According to r²SCAN + Boltzmann transport (3- and 4-phonon and isotope scattering), zincblende aluminium arsenide (remark: only informally compared with measurements) has a κ_lat at 300 K with boundary scattering (L = 20 nm) of 9.50 W/m·K, a κ_lat at 300 K with boundary scattering (L = 100 nm) of 27.6 W/m·K and a κ_lat at 300 K with boundary scattering (L = 1000 nm) of 68.8 W/m·K.
At the PBE0-D3(BJ)/SMD//B3LYP-D4 level, B–O scission by H3PO4(aq) + H3O⁺(aq) in borosilicate glass modeled as the B(OH)2–OSi(OH)3 cluster (associative reaction path, 1 M etchant as a preformed complex, 3 added explicit waters) (remark: this method missed its lab check; in ωB97M-V/SMD it lies below a neighboring minimum, so is no barrier from that side) shows a ΔG(separated reactants → TS2) at 25 °C (H transfer) of 44.3 kJ mol⁻¹ and a ΔG(TS3, B–O cleavage) vs. separated reactants at 25 °C of 49.7 kJ mol⁻¹.
At the HISS level, one N atom replacing one O atom in a-InGaZnO4 at a reduced density of 4.75 g/cm³ (on O site, pre-defect bond distances 1.86 Å to Ga and 1.96/2.00/2.07 Å to Zn) (remark: a learned potential made the glass; not checked against measurements, and a related check on crystals missed; a single hole may be bound too weakly; one site in one model) shows a (+/0) donor level below the conduction band of 1.84 eV, a (0/-) acceptor level below the conduction band of 1.46 eV, a (+/0) donor level above the valence band of 1.20 eV and a (0/-) acceptor level above the valence band of 1.58 eV.
At the RPBE level, the WC-type WC (32-53) twin boundary (remark: not checked against measurements) shows a work of separation into two free surfaces of 4.09 J m-2.
At the LDA level, tetragonal (P42/nmc) Hf0.5Zr0.5O2 with Ta on 6.25% of the cation sites and N on 3.12% of the anion sites (stress-free, one quasi-random Hf15Zr15Ta2O62N2 cell) (remark: the same calculation in r2SCAN+rVV10 missed its lab check; the cell is held, and may deform if free; functionals disagree widely) shows a mean strain-clamped static permittivity, electronic plus ionic of 54.2, a smallest principal value of εr^S (static) of 20.0, a second-largest principal static permittivity at constant strain of 61.6 and a largest principal static dielectric constant at fixed strain of 81.1.
At the RPBE//r²SCAN+rVV10 level, Al(110) slab, initially bare, with H surface coverage of 13.3 atoms per square nanometre (0.90 nm² surface cell) (remark: a rebuilt layer, which a real surface needn't reach; r2SCAN+rVV10 missed its lab check on level shifts) shows a work function (WF) of 4.41 eV and a change in work function from the unmodified surface of 0.38 eV.
At the transition-state theory on HSE06-D3(BJ)//r²SCAN+rVV10 level, the reaction MoO2Cl2 → MoO2Cl* + Cl* on amorphous HfO2 with no terminating surface groups (1.19 nm² supercell, gas pressure 10 Pa) (remark: r2SCAN+rVV10 missed its lab check on sticking probabilities; no saddle was found; one patch of a glass that a learned potential made; the path is probably at a poor site; the product can fall back, so it assumes a further step that takes 1 s) shows a log10(r_net / s⁻¹) per site at 150 °C, competing reactions neglected of -2.1, a log10(r_net / s⁻¹) per site at 250 °C, competing reactions neglected of -1.6, a log10(r_net / s⁻¹) per site at 350 °C, competing reactions neglected of -1.2 and a log10(r_net / s⁻¹) per site at 450 °C, competing reactions neglected of -0.9.
At the GGA-PBEsol level, wurtzite-type AlN with antimony substituted on 25% of the cation sites (stress-free, Al36Sb12N48 SQS supercell, one configuration) shows a static dielectric constant in the c-plane, strain-clamped of 21.86 and an ε33^S (static) of 20.94.
According to optB88-vdW//rev-vdW-DF2, the reaction TaCp(CO)4(g) + Si2Cl6(g) + 11/2 H2(g) → TaSi2(s) + 5/2 C2H4(g) + 4 CO(g) + 6 HCl(g) (remark: this method missed its lab check, putting depositions too far uphill) has a ZPE-uncorrected reaction energy (electronic energies only) of 7.34 eV, a reaction free energy at 200 °C with each gas at 1 bar of 3.52 eV, a reaction free energy at 300 °C with each gas at 1 bar of 2.71 eV and a reaction free energy at 400 °C with each gas at 1 bar of 1.92 eV.
At the LAK on r²SCAN geometries level, an O atom (bonded to 4 In; 2.95 Å from the defect) at an O vacancy holding one H (charge +1; as H on metal; the missing O was bonded to 4 In and 1 Zn; nearest metals Zn at 1.9 Å, In at 2.4 Å, In at 2.6 Å, In at 2.8 Å and In at 2.8 Å) in a-In-Zn-O (cation ratio In:Zn = 5:1) (remark: such values missed their lab check; a learned potential made the glass) shows a ¹⁷O NMR quadrupolar coupling parameter C_Q of -1.63 MHz.
According to r²SCAN+rVV10, the reaction Si-Si + H2O → Si-OH + H-Si of one molecule with one Si-Si bond in Si52N56H16 model of Si-rich a-SiN:H with 13% hydrogen content (one bond selected for low TS energy, r = 2.6 Å, CN(attacked Si) = 2 N + 2 Si, CN(leaving Si) = 1 N + 3 Si, angles to the bond at the leaving atom 109°, 112° and 126°) (remark: this method missed its lab check on reaction energies; the glass is a bond-switching model) has a ΔE_rxn (vs. free molecule + empty glass, negative = favourable) of -1.18 eV.
At the r²SCAN ΔSCF on r²SCAN+rVV10 geometries level, an I atom (bonded to Si; one of 3 alike) of intact adsorbed SiI4 on bare, unpassivated (110) NiAl (surface coverage 1.08 nm⁻²) (remark: its lab check passed, but had no case like this; at best metastable, as a reacted form is lower) shows an I 3d5/2 core-level binding energy (CLBE, Fermi-level reference, aligned to one measured peak) of 620.00 eV.
According to rev-vdW-DF2 with HSE06 band edges, N incorporated on the O sublattice in sapphire (aluminum(III) oxide) (chemical potentials referenced to the elemental phases) (remark: not checked against measurements) has a formation energy (EF = Eg/2) of 4.58 eV and a defect charge state q (EF at midgap) of -1 e.
According to HSE06 ΔSCF on r²SCAN+rVV10 geometries, a Si atom (in Cl3Si; bonded to 3 Cl, and to O of the surface) of reacted SiCl4 (split into Cl3Si (on O) and Cl (on Zn)) on hydroxylated wz-ZnO(0001) (5.6 μ-OH nm⁻²) (surface coverage 0.92 nm⁻²) (remark: its lab check passed, but had no case like this; the slab has an unscreened polarization field; the slab's own field lowers the top's lines by roughly 0.2 eV against the substrate's; other products may be lower) has a Si 2p3/2 core ionization energy (relative to the vacuum level of the surface with no adsorbate, calibrated using one experimental peak) of 106.56 eV.
At the HSE06 level, Sr and Hf co-doped wurtzite GaN (4.17% and 4.17% of cation sites, respectively) (stress-free, Ga44Sr2Hf2N48 SQS supercell, one configuration) (remark: not checked against measurements) shows a static dielectric constant in the c-plane, strain-clamped of 9.73 and an ε33^S (static) of 11.23.
At the scalar-relativistic r²SCAN level, an isolated system of one neutral lithium atom and one neutral aluminum atom (lowest-lying electronic state obtained) shows an E(HOMO) at a distance of 2 Å of -3.51 eV and an E(HOMO) at a distance of 2.2 Å of -3.30 eV.